DFT results

The (110) surface of Pt3AuZn4 (P4/mmm) (8.1 Å film) was studied in r2SCAN+SOC, where its E_vac − E_F equals 4.81 eV.
Within rev-vdW-DF2, tetragonal ZrCrB (001) (P4/nmm) (6.7 Å film) is found to have a D(E) averaged from about 0.2 eV below to about 0.2 eV above E_F of 0.913 states/eV per atom.
Nb replacing Ta in trigonal TaWGe (P31m) (1 in 9) was studied in PBEsol, where its D(E) averaged from about 0.4 eV below to about 0.4 eV above E_F equals 0.411 states/eV per atom.
Within r2SCAN, vanadium replacing Ti (next to 8 Al and 4 Ti) in tetragonal Ti3InAl2 (P4/mmm) (1 in 12) is found to have a substitutional energy of 0.50 eV.
Within r2SCAN, Zr replacing Ti in orthorhombic WTiC2 (Pmm2) (1 in 8) is found to have a D(E) averaged from about 0.4 eV below to about 0.4 eV above E_F of 0.663 states/eV per atom.
Within r2SCAN, As replacing Se (site 3 of 3) in a sheet of Pt3TeS2Se3 (1 in 9) (remark: doubtful) is found to have an E_vac − E_F of 5.34 eV.
Within SevenNet-0 (machine-learned potential), ilmenite-type ZnGeO3 (R-3) is found to have a c44 of 13.22 GPa, a Poisson's ratio from the Hill-averaged bulk and shear moduli of 0.397, an isotropic aggregate V_P of 5.937 km s⁻¹, a v_t (polycrystal) of 2.451 km s⁻¹ and a Debye temperature (elastic) of 378.9 K.
Within r2SCAN+rVV10, the (010) surface of Hf2NbVN4 (Cm) (6.2 Å film) is found to have a γ_surf of 3.00 J/m².